First-principles data

Q: What does r2SCAN+U give for MnFeO3 [#12]?
A: The E_form is -1.80 eV/atom.

Q: What does DFT (r2SCAN) give for IrB [P63mc]?
A: The E_form is 0.10 eV/atom.

Task: estimate the r2SCAN+rVV10 result for Si3C2 [#160].
Answer: E_form -0.03 eV/atom

Q: What does DFT (r2SCAN) give for half-Heusler NbIrGe?
A: The E_form is -0.73 eV/atom.

Task: estimate the DFT (r2SCAN) result for Zr4Ni2N [Fd-3m].
Answer: E_form -0.84 eV/atom

Task: estimate the DFT (r2SCAN) result for Pr2BC2 [#139].
Answer: E_form -0.41 eV/atom

Q: What does hybrid DFT (HSE06) give for CsGaGe28P4 [#216]?
A: The E_form is 0.01 eV/atom.

Task: estimate the DFT (PBEsol) result for Ti7Si4N13 [R-3m].
Answer: E_form -1.54 eV/atom

Task: estimate the DFT (r2SCAN) result for MgGe3P2 [#119].
Answer: E_form -0.20 eV/atom

Q: What does r2SCAN+rVV10 give for ScIrSe3 [#33]?
A: The E_form is -1.00 eV/atom.

Task: estimate the DFT (r2SCAN) result for Li2AlC [#160] (spin polarisation off).
Answer: E_form 0.01 eV/atom